When the (001) surface of Ti3Rh2Pt2 (space group C2/m) (18.8 Å film) is calculated with HSE06, the theoretical band gap is 0.00 eV.

When a (100)-oriented surface of AgSn<sub>5</sub>Sb<sub>4</sub> (space group I4/mmm) (6.0 Å film) is calculated with PBEsol, the density of states within about 0.2 eV of the Fermi level is 0.375 states/eV per atom.

When Li substituting for Sn in Cu2ZnSnSe4 (space group I-42m) (1 in 4) is calculated with PBEsol (remark: doubtful), the substitution energy is 0.02 eV.

We ran r²SCAN on Cu<sub>As</sub><sup>0</sup> in CuAsO<sub>4</sub> (space group C2/c) (36-atom cell, from the pure elements) and found that its defect formation energy is 6.24 eV.

We ran mBEEF on RaPtBr<sub>6</sub> (space group R-3m) (remark: doubtful) and found that its mean electron mass is 0.48 m_e.

We ran DSH on Si2N2O (space group Cmc21) and found that its theoretical widest gap near the Fermi level is 8.130 eV and its theoretical gap between filled and empty levels is 8.130 eV.

When Y<sub>6</sub>RuSb<sub>2</sub> (space group P-62m) is calculated with PET-MAD-S 1.6 (machine-learned potential) (remark: without LO-TO splitting), the top optical phonon is 184 cm-1.

When Ni<sub>Zn</sub> in Hf<sub>3</sub>Pd<sub>3</sub>Zn<sub>2</sub> (space group P6<sub>3</sub>/mcm) (1 in 8) is calculated with r2SCAN+rVV10, the substitution energy is 0.71 eV.

We ran HSE06 on P<sub>i</sub><sup>0</sup> in InB<sub>4</sub>P<sub>5</sub> (space group Cm) (30-atom cell, from the pure elements) (remark: doubtful: it includes the strain energy of another functional's geometry) and found that its defect formation energy is 3.79 eV.

When CaCu2S2 (space group P-3m1) is calculated with HSE06, the theoretical band gap is 2.38 eV.

When Al<sub>Ge</sub> in HfGeS (space group P4/nmm) (1 in 8) is calculated with r²SCAN, the substitution energy is -0.13 eV.

When HfZr<sub>3</sub>Zn<sub>8</sub> (space group P3m1) is calculated with r²SCAN, the density of states within about 0.4 eV of the Fermi level is 0.916 states/eV per atom.

We ran BEEF-vdW on Cu<sub>Ir</sub> (next to 12 Ir) in Ir<sub>3</sub>Rh (space group P4/mmm) (1 in 24) (remark: doubtful: it includes the strain energy of another functional's geometry) and found that its substitution energy is 0.47 eV.

We ran LDA on β-Ti<sub>3</sub>Au (space group Pm-3n) and found that its density of states within about 0.4 eV of the Fermi level is 1.047 states/eV per atom.

When v<sub>Te</sub><sup>0</sup> (next to 2 Cd, 1 Hg and 1 Zn) in Cd<sub>3</sub>HgZn<sub>2</sub>Te<sub>6</sub> (space group Pm) (24-atom cell) is calculated with WC, the theoretical widest gap near the Fermi level is 0.718 eV and the theoretical gap between filled and empty levels is 0.718 eV.

We ran HSE06+D3 on a sheet of Mo2S3Te (space group C2/m) (1 layer) and found that its theoretical smallest direct gap is 2.052 eV.